orthorhombic AlGaIn3P5 in Imm2 by PBEsol -> bulk modulus K 74 GPa
tetragonal Al3Pt2 in I4/mmm, using the Ru2Al3 cell parameters by PBEsol (remark: without LO-TO splitting) -> highest phonon wavenumber at q = 0 (without LO–TO splitting) 389 cm-1